Calculated properties

H-covered GaN(0001), with one Mg atom in the nearest like top site that isn't bonded to the site, reaction H* + H* → H2(g) (recombinative desorption) at two neighbouring top atoms (Ga-H and Ga-H), H on 3 of every 4 surface atoms, 1.05 nm² slab cell by HSE06-D3(BJ)//r2SCAN+rVV10 (remark: r2SCAN+rVV10 missed its lab check on barriers; a higher saddle may lie on the way; other bonds change too; the saddle covers only a later part of the step; the saddle covers only part of the step; the surface rearranged as it relaxed) => reverse reaction barrier relative to the adsorbed product state 0.92 eV